Simulation summary

amorphous HfO2 with 6.7 F per nm², F atom (bonded to Si, and to Hf of the surface; one of 3 alike) of intact adsorbed SiF4, coverage 0.84 per nm²; r2SCAN on r2SCAN+rVV10 geometries (remark: one small patch, and a learned potential made the glass; the surface is metastable, as it has a lower form; a bond of the surface opens); Bader effective charge of fluorine in the ground state -0.81 e; QTAIM charge of F in the presence of the core hole, including the hole's charge -0.03 e; core-hole-induced increase in the adsorbate's Bader electron count (overestimates CT) 0.19; spread of the F 1s initial-state shifts across like atoms (highest minus lowest) 0.31 eV